Calculated properties

Experiment gives ScS (Fm-3m) a = 5.199 Å (NaCl type, 298 K) and a density of 3.59 g/cm³ (pycnometry). We ran PBEsol on rocksalt ScS and found that its a-axis length is 5.153 angstrom, its crystal density is 3.740 g/cm³, its average nearest-neighbor distance is 2.576 angstrom, its minimum distance from S to its nearest neighbors is 2.576 angstrom and its distance from S to its farthest first-shell neighbor is 2.576 angstrom.

We ran PBEsol on MnVAsP [P3m1] (at 4.5 GPa) and found that its a-axis length is 3.149 angstrom, its lattice parameter c is 6.109 angstrom, its crystal density is 6.701 g/cm³, its average nearest-neighbor distance is 2.328 angstrom, its minimum distance from V to its nearest neighbors is 2.369 angstrom and its distance from V to its farthest first-shell neighbor is 2.465 angstrom.

We ran PBE on GaAlN2O8 [C2] and found that its a-axis length is 6.230 angstrom, its cell parameter along the b axis is 6.450 angstrom, its lattice parameter c is 6.610 angstrom, its crystal density is 3.160 g/cm³, its average nearest-neighbor distance is 1.456 angstrom and its ∠(a, c) of the conventional cell is 90.56 deg.

We ran r2SCAN on Ru$_{4}$PdNi$_{3}$Si$_{4}$ [Pm, No. 6] (+0.5% uniaxial strain along [010]) and found that its a-axis length is 5.225 angstrom, its cell parameter along the b axis is 3.950 angstrom, its lattice parameter c is 7.235 angstrom, its crystal density is 8.916 g/cm³, its average nearest-neighbor distance is 2.362 angstrom and its minimum distance from Ru to its nearest neighbors is 2.320 angstrom.

We ran PBEsol on Au$_{4}$InSb [F$\bar{4}$3m, No. 216] (at 2 GPa) and found that its a-axis length is 7.809 angstrom, its crystal density is 14.29 g/cm³, its average nearest-neighbor distance is 2.920 angstrom, its minimum distance from Sb to its nearest neighbors is 3.238 angstrom, its distance from Sb to its farthest first-shell neighbor is 3.382 angstrom and its relative volume variation is -1.585 %.

We ran PBE on Rb$_{2}$FCl [Pma2, No. 28] (-1% uniaxial strain along [100]) and found that its a-axis length is 6.237 angstrom, its cell parameter along the b axis is 6.443 angstrom, its lattice parameter c is 6.539 angstrom, its crystal density is 2.848 g/cm³, its average nearest-neighbor distance is 2.847 angstrom and its minimum distance from Cl to its nearest neighbors is 3.138 angstrom.

We ran PBE on CoHoP$_3$Zn$_2$ [Amm2, orthorhombic] and found that its a-axis length is 18.92 angstrom, its cell parameter along the b axis is 3.911 angstrom and its lattice parameter c is 6.788 angstrom.

We ran rev-vdW-DF2 on ordered GeS$_{0.25}$Se$_{0.75}$ [Pm, No. 6] (at 2 GPa) and found that its a-axis length is 4.237 angstrom, its cell parameter along the b axis is 3.821 angstrom, its lattice parameter c is 10.65 angstrom, its crystal density is 5.388 g/cm³, its average nearest-neighbor distance is 2.533 angstrom and its minimum distance from Ge to its nearest neighbors is 2.427 angstrom.

We ran PBE on Hf3TiW8 [R3m] (-0.8% uniaxial strain along [0001]) and found that its a-axis length is 5.375 angstrom, its lattice parameter c is 26.07 angstrom, its crystal density is 15.69 g/cm³, its average nearest-neighbor distance is 2.816 angstrom, its minimum distance from W to its nearest neighbors is 2.658 angstrom and its distance from W to its farthest first-shell neighbor is 2.691 angstrom.

When Rb$_{2}$FBr [P4/mbm, No. 127] (at 2 GPa) is calculated with PBE, the a-axis length is 7.750 angstrom, the lattice parameter c is 3.832 angstrom, the crystal density is 3.894 g/cm³, the average nearest-neighbor distance is 2.897 angstrom, the minimum distance from F to its nearest neighbors is 2.715 angstrom and the distance from F to its farthest first-shell neighbor is 2.715 angstrom.

When TiVO$_{4}$ [I$\bar{4}$m2, No. 119] (+1.2% biaxial strain in the (001) plane) is calculated with PBE, the a-axis length is 3.817 angstrom, the lattice parameter c is 9.405 angstrom, the crystal density is 3.946 g/cm³, the average nearest-neighbor distance is 1.942 angstrom, the minimum distance from O to its nearest neighbors is 1.939 angstrom and the distance from O to its farthest first-shell neighbor is 2.009 angstrom.

When Cd3Hg2Zn2Te7 [R3m] (+2.25% biaxial strain in the (0001) plane) is calculated with PBE, the a-axis length is 4.704 angstrom, the lattice parameter c is 77.80 angstrom, the crystal density is 5.890 g/cm³, the average nearest-neighbor distance is 2.811 angstrom, the minimum distance from Zn to its nearest neighbors is 2.675 angstrom and the distance from Zn to its farthest first-shell neighbor is 2.816 angstrom.

When NbMoSe$_{3}$Te [P3m1, No. 156] (+0.8% biaxial strain in the (0001) plane) is calculated with PBE+D3(BJ), the a-axis length is 3.420 angstrom, the lattice parameter c is 12.90 angstrom, the crystal density is 7.034 g/cm³, the average nearest-neighbor distance is 2.600 angstrom, the minimum distance from Te to its nearest neighbors is 2.781 angstrom and the distance from Te to its farthest first-shell neighbor is 2.781 angstrom.

When NbW3Mo2 [Amm2] (+2.25% uniaxial strain along [010]) is calculated with r2SCAN, the a-axis length is 3.171 angstrom, the cell parameter along the b axis is 4.618 angstrom, the lattice parameter c is 13.37 angstrom, the crystal density is 14.19 g/cm³, the average nearest-neighbor distance is 2.717 angstrom and the minimum distance from Mo to its nearest neighbors is 2.697 angstrom.

We ran PBEsol on CdHg$_{3}$Se$_{2}$Te$_{2}$ [Pm, No. 6] (-3.6% biaxial strain in the (001) plane) and found that its a-axis length is 7.460 angstrom, its cell parameter along the b axis is 4.315 angstrom, its lattice parameter c is 7.935 angstrom, its crystal density is 7.715 g/cm³, its average nearest-neighbor distance is 2.663 angstrom and its minimum distance from Te to its nearest neighbors is 2.753 angstrom.

We ran LDA on RuNbO$_{4}$ [Cmmm, No. 65] (+2.4% uniaxial strain along [100]) and found that its a-axis length is 6.599 angstrom, its cell parameter along the b axis is 6.573 angstrom, its lattice parameter c is 3.027 angstrom, its crystal density is 6.526 g/cm³, its average nearest-neighbor distance is 1.989 angstrom and its minimum distance from Ru to its nearest neighbors is 1.984 angstrom.